Simulation summary

1. C2 P1 Sn1 Ti4 in P6̄m2, #187, (112̄0) facet, film thickness 6.3 Å: r²SCAN electronic density of states near the Fermi level (within about 0.2 eV) 0.652 states/eV per atom
2. Al1 Ga3 In4 P8 in Cm, #8, neutral missing Ga atom (V_Ga) (site 1 of 2), 32-site supercell: r²SCAN average nearest-neighbor outward relaxation at the defect site -0.025 Å, greatest distance moved by any host atom 0.303 Å
3. CoPd3Ni3 in Imm2, (110) surface, 10.6 Å film: GGA-PBEsol electronic density of states near the Fermi level (within about 0.2 eV) 1.378 states/eV per atom, spin polarisation near the Fermi level -77.12 %, maximum site-projected spin moment 2.016 μ_B
4. FeCo8Ni3 in P-31m, (10-10) surface, 11.1 Å film: optB88-vdW E_vac − E_F 4.2 eV
5. Cu2 Ru1 Y8 in C2/m, #12: HSE (remark: doubtful: it includes the strain energy of another functional's geometry) formation enthalpy -0.2 eV per atom
6. LiBaP in P63/mmc, neutral P vacancy, 24-atom cell: r²SCAN average nearest-neighbor outward relaxation at the defect site 0.190 Å, greatest distance moved by any host atom 0.190 Å
7. Bi1 Nb1 Ti5 Zr1 in Amm2, #38: PET-OMat-S (machine-learned potential) (remark: doubtful: the cell and its end members may not have kept one structure) E_mix (ref. Ti₆NbBi and Zr₆NbBi, both Amm2) -0.872 meV per atom
8. Mg2 S2 Te3 Zn3 in Cm, #8, neutral missing Zn atom (V_Zn) (site 2 of 3), 30-site supercell: HSE theoretical largest energy gap near the Fermi level 2.279 eV, theoretical HOMO-LUMO gap 0.000 eV, total spin magnetic moment of the cell 0.000 μ_B, maximum site-projected spin moment 0.000 μ_B